Simulation summary

amorphous ternary oxide containing indium and zinc in a mole ratio of 1 to 1, In atom (neighbours O at 2.07, 2.09, 2.10 and 2.23 Å; H at 1.95 Å; nearest metal In at 3.11 Å; 1.95 Å from the defect) at interstitial H (charge -1; as H on metal; nearest metals In at 2.0 Å, In at 2.0 Å, Zn at 2.8 Å, In at 2.9 Å and In at 3.8 Å); r2SCAN (remark: such values missed their lab check, which had only other elements; a learned potential made the glass; usually not the lowest form at this charge); ¹¹⁵In NQCC (C_Q): -154 MHz; asymmetry η_Q of the quadrupole coupling tensor: 0.69
the aqueous cleavage of the Si-O bond of SiF3-OSi(OH)3 (a cluster model of SiO2) by water (helped by F⁻), 3 further explicit waters, etchant at 1 mol/L, associative path; PBE0-D3(BJ)/SMD//B3LYP-D4 (remark: this method missed its lab check; the vibrations don't confirm a saddle); ΔG_TS2 (Si-O breaking + H transfer, T = 25 °C, relative to the free reactants): 19.5 kJ/mol
In-doped rocksalt Al₀.₆₇Sc₀.₃₃N with 4.17% of the cation sites substituted, zero external stress, random alloy modelled by one Al₃₀Sc₁₆In₂N₄₈ SQS; PBEsol (remark: not checked against measurements); lattice constant a: 4.240 Å
one Ir atom on free-standing monolayer 1H-WS2 with a vacancy of one W and all its six S neighbours; r2SCAN+rVV10 (remark: not checked against measurements; the empty opening is metastable; the atom falls into the opening, which then holds it; leaving the opening costs more); permeation barrier across the sheet, referenced to the landing site: 0.00 eV
pristine C54-TiSi₂(001), reaction Hf(NMe2)4 → C8H23HfN4* + H* (by C-H scission; Hf(NMe2)4 = tetrakis(dimethylamido)hafnium), 1.57 nm² supercell; r2SCAN+rVV10 (remark: the slab has a lower form); Bader charge of the reacting Ti atom at the transition state: 1.37 e; Bader charge of the reacting Si atom at the transition state: -0.62 e; Bader charge of the reacting C atom at the transition state: 0.08 e; Bader charge of the reacting H atom at the transition state: -0.37 e
cubic TiN (titanium nitride) (No. 225), interstitial Ar atom (Arᵢ), another low site, Ar takes a site of N and pushes that atom out, Ar next to 4 N and 6 Ti, host N displaced off the lattice sites, 0.55 Å from the nearest ideal N site; r2SCAN (remark: rough, from a coarse k-mesh); relaxation volume ΔV_rel: 25.0 Å³
cubic ordered Si₀.₅Ge₀.₅ (No. 216), PKA on the Si sublattice, one 22.6 eV recoil event along [1 1 0.17] in a 144-atom cell at 0 K, 4-fold coordinated by Ge, launched 28° from the vector to a bonded neighbour, initial line of flight passing 0.5 Å from the Si atom 3.9 Å ahead; r2SCAN molecular dynamics; PE at 37.47 fs, referenced to the perfect lattice: 9.16 eV; PE at 55.13 fs, referenced to the perfect lattice: 12.22 eV; PE at 82.22 fs, referenced to the perfect lattice: 16.70 eV; PE at 123.35 fs, referenced to the perfect lattice: 17.46 eV; PE at 187 fs, referenced to the perfect lattice: 14.02 eV; PE at 277.47 fs, referenced to the perfect lattice: 12.71 eV
fluorite calcium fluoride, interstitial Mg atom (Mgᵢ), best-case growth conditions for incorporation, μ_Mg = 0 eV with the elemental standard state as zero; r2SCAN with HSE06 band edges (remark: a lower state may be missing; the guest may have taken a host atom's site; not checked against measurements); formation energy at the VBM for charge state 0: 5.62 eV